DFT results

Within DFT (r2SCAN), Sr2AgGa5 (Cmcm, #63) is found to have a partial DOS of Sr 4d states at EF per eV and Sr atom of 0.38, a partial DOS of Ag 4d states at EF per eV and Ag atom of 0.037, a partial DOS of Ga 4s states at EF per eV and Ga atom of 0.045 and a partial DOS of Ga 4p states at EF per eV and Ga atom of 0.27.
Within DFT (r2SCAN), Pd2TiAl (P4/mmm, #123) is found to have a partial DOS of Pd 4d states at EF per eV and Pd atom of 0.25, a partial DOS of Ti 3d states at EF per eV and Ti atom of 0.97 and a partial DOS of Al 3p states at EF per eV and Al atom of 0.26.
Rh4Pt5Zn (P4/mmm) was studied in DFT (r2SCAN), where its partial DOS of Rh 4d states at EF per eV and Rh atom equals 1.68, its partial DOS of Pt 5d states at EF per eV and Pt atom equals 1.03 and its partial DOS of Zn 3d states at EF per eV and Zn atom equals 0.015.
Within DFT (r2SCAN), Sc5ZrPt4 (P4/mmm) is found to have a partial DOS of Sc 3d states at EF per eV and Sc atom of 0.55, a partial DOS of Zr 4d states at EF per eV and Zr atom of 1.19 and a partial DOS of Pt 5d states at EF per eV and Pt atom of 0.21.
Sc4ZrP5 (Immm, #71) was studied in DFT (r2SCAN), where its partial DOS of Sc 3d states at EF per eV and Sc atom equals 0.20, its partial DOS of Zr 4d states at EF per eV and Zr atom equals 0.52 and its partial DOS of P 3p states at EF per eV and P atom equals 0.084.
Within DFT (r2SCAN), LaRu2Al2B (P4/mmm, #123) is found to have a partial DOS of La 5d states at EF per eV and La atom of 0.55, a partial DOS of La 4f states at EF per eV and La atom of 0.060, a partial DOS of Ru 4d states at EF per eV and Ru atom of 0.34, a partial DOS of Al 3p states at EF per eV and Al atom of 0.20 and a partial DOS of B 2p states at EF per eV and B atom of 0.056.
LaCu2InSn (P4/nmm, #129) was studied in DFT (r2SCAN), where its partial DOS of La 5d states at EF per eV and La atom equals 0.74, its partial DOS of La 4f states at EF per eV and La atom equals 0.084, its partial DOS of Cu 3d states at EF per eV and Cu atom equals 0.11, its partial DOS of In 5s states at EF per eV and In atom equals 0.038, its partial DOS of In 5p states at EF per eV and In atom equals 0.38 and its partial DOS of Sn 5s states at EF per eV and Sn atom equals 0.024.
Within DFT (r2SCAN), VCo2Pt8 (C2/m) is found to have a partial DOS of V 3d states at EF per eV and V atom of 1.53, a partial DOS of Co 3d states at EF per eV and Co atom of 1.05 and a partial DOS of Pt 5d states at EF per eV and Pt atom of 0.68.
Ba2Sr2Au (P4/mmm) was studied in DFT (r2SCAN), where its partial DOS of Ba 5d states at EF per eV and Ba atom equals 1.15, its partial DOS of Sr 4d states at EF per eV and Sr atom equals 0.54 and its partial DOS of Au 5d states at EF per eV and Au atom equals 0.028.
Within DFT (r2SCAN), RuIrTe4 (P2/m) is found to have a partial DOS of Ru 4d states at EF per eV and Ru atom of 0.82, a partial DOS of Ir 5d states at EF per eV and Ir atom of 0.73, a partial DOS of Te 5s states at EF per eV and Te atom of 0.096 and a partial DOS of Te 5p states at EF per eV and Te atom of 0.42.
ScTiAu4Ga2 (P4/mmm, #123) was studied in DFT (r2SCAN), where its partial DOS of Sc 3d states at EF per eV and Sc atom equals 0.47, its partial DOS of Ti 3d states at EF per eV and Ti atom equals 0.89, its partial DOS of Au 5d states at EF per eV and Au atom equals 0.067, its partial DOS of Ga 4s states at EF per eV and Ga atom equals 0.034 and its partial DOS of Ga 4p states at EF per eV and Ga atom equals 0.23.
Within r2SCAN+U, monoclinic Nd4Ni3O10 (P2_1/c, #14) is found to have a partial DOS of Nd 5d states at EF per eV and Nd atom of 0.008, a partial DOS of Ni 3d states at EF per eV and Ni atom of 0.20 and a partial DOS of O 2p states at EF per eV and O atom of 0.13.
Within DFT (r2SCAN), calcium triphosphide (CaP3) (C2/m, #12) is found to have a partial DOS of Ca 3d states at EF per eV and Ca atom of 0.004 and a partial DOS of P 3p states at EF per eV and P atom of 0.014.
Within DFT (r2SCAN), Y4Ir7Ga6 (Im-3m) is found to have a partial DOS of Y 4d states at EF per eV and Y atom of 0.31, a partial DOS of Ir 5d states at EF per eV and Ir atom of 0.50, a partial DOS of Ga 4s states at EF per eV and Ga atom of 0.025 and a partial DOS of Ga 4p states at EF per eV and Ga atom of 0.39.
TiCoNiSn (F-43m, #216) was studied in DFT (r2SCAN), where its partial DOS of Ti 3d states at EF per eV and Ti atom equals 0.70, its partial DOS of Co 3d states at EF per eV and Co atom equals 0.48, its partial DOS of Ni 3d states at EF per eV and Ni atom equals 0.60, its partial DOS of Sn 5s states at EF per eV and Sn atom equals 0.011 and its partial DOS of Sn 5p states at EF per eV and Sn atom equals 0.12.
ScIn4 (I4/m) was studied in DFT (r2SCAN), where its partial DOS of Sc 3d states at EF per eV and Sc atom equals 1.47, its partial DOS of In 5s states at EF per eV and In atom equals 0.12 and its partial DOS of In 5p states at EF per eV and In atom equals 0.38.
Ba2Au3Bi (Fmmm, #69) was studied in DFT (r2SCAN), where its partial DOS of Ba 5d states at EF per eV and Ba atom equals 0.36, its partial DOS of Au 5d states at EF per eV and Au atom equals 0.064, its partial DOS of Bi 6s states at EF per eV and Bi atom equals 0.013 and its partial DOS of Bi 6p states at EF per eV and Bi atom equals 0.45.
YRuAl (Pnma, #62) was studied in DFT (r2SCAN), where its partial DOS of Y 4d states at EF per eV and Y atom equals 0.37, its partial DOS of Ru 4d states at EF per eV and Ru atom equals 0.51 and its partial DOS of Al 3p states at EF per eV and Al atom equals 0.35.
Ti2NbRh3 (P4/mmm) was studied in DFT (r2SCAN), where its partial DOS of Ti 3d states at EF per eV and Ti atom equals 1.48, its partial DOS of Nb 4d states at EF per eV and Nb atom equals 1.08 and its partial DOS of Rh 4d states at EF per eV and Rh atom equals 0.58.
Within DFT (r2SCAN), Nb3PSe3 (P6_3/m, #176) is found to have a partial DOS of Nb 4d states at EF per eV and Nb atom of 0.79, a partial DOS of P 3p states at EF per eV and P atom of 0.10 and a partial DOS of Se 4p states at EF per eV and Se atom of 0.14.
Sr2Cu4BiAs3 (P-4m2, #115) was studied in DFT (r2SCAN), where its partial DOS of Sr 4d states at EF per eV and Sr atom equals 0.14, its partial DOS of Cu 3d states at EF per eV and Cu atom equals 0.14, its partial DOS of Bi 6s states at EF per eV and Bi atom equals 0.027, its partial DOS of Bi 6p states at EF per eV and Bi atom equals 0.46, its partial DOS of As 4s states at EF per eV and As atom equals 0.028 and its partial DOS of As 4p states at EF per eV and As atom equals 0.36.
Within DFT (r2SCAN), BaAg3Au2 (P6/mmm) is found to have a partial DOS of Ba 5d states at EF per eV and Ba atom of 1.01, a partial DOS of Ag 4d states at EF per eV and Ag atom of 0.081 and a partial DOS of Au 5d states at EF per eV and Au atom of 0.062.
V5Mo4Co (P4/mmm, #123) was studied in DFT (r2SCAN), where its partial DOS of V 3d states at EF per eV and V atom equals 0.82, its partial DOS of Mo 4d states at EF per eV and Mo atom equals 0.49 and its partial DOS of Co 3d states at EF per eV and Co atom equals 0.48.
Within DFT (r2SCAN), Pd2ZrIn (P6_3/mmc, #194) is found to have a partial DOS of Pd 4d states at EF per eV and Pd atom of 0.18, a partial DOS of Zr 4d states at EF per eV and Zr atom of 1.11, a partial DOS of In 5s states at EF per eV and In atom of 0.027 and a partial DOS of In 5p states at EF per eV and In atom of 0.64.